A C atom (in C4CrO4; bonded to O and Cr, and to Rh of the surface; C-O 1.17 Å, C-Cr 2.02 Å, C-surface Rh 2.03 Å) of reacted Cr(CO)6 (split into C4CrO4 (on Rh) and 2 × CO (on Rh)) on bare Rh(111) surface (coverage 1.01 per nm²) was studied in r2SCAN+rVV10 (remark: other products may be lower), where its perpendicular height above the outermost heavy atom of the adsorbate-free substrate equals 2.3 Å. An N atom (bonded to 2 C and Ta; N-C 1.43 to 1.45 Å, N-Ta 2.04 Å; one of 4 alike) of intact adsorbed Ta(NMe2)5 on bare C54-TiSi2(001) (coverage 0.64 per nm²) was studied in r2SCAN+rVV10 (remark: the thin slab distorts; the surface is metastable, as it has a lower form; at best metastable, as a reacted form is lower), where its perpendicular height above the outermost heavy atom of the adsorbate-free substrate equals 3.7 Å. Within r2SCAN+rVV10, an O atom (bonded to C, and to Zr of the surface; O-C 1.27 Å, O-surface Zr 2.20 Å) of intact adsorbed W(CO)6 on clean m-ZrO$_2$(-111) (coverage 0.75 per nm²) is found to have a perpendicular height above the outermost heavy atom of the adsorbate-free substrate of 1.3 Å. An N atom (bonded to 2 C and Hf; N-C 1.45 Å, N-Hf 2.07 Å; one of 2 alike) of intact adsorbed Hf(NMe2)4 on hydroxylated m-HfO$_2$(-111) surface with terminal OH, bridging OH and H$_2$O coverages of 2.3, 2.3 and 2.3 nm⁻² (coverage 0.76 per nm²) was studied in r2SCAN+rVV10 (remark: at best metastable, as a reacted form is lower; a bond of the surface opens), where its perpendicular height above the outermost heavy atom of the adsorbate-free substrate equals 3.3 Å.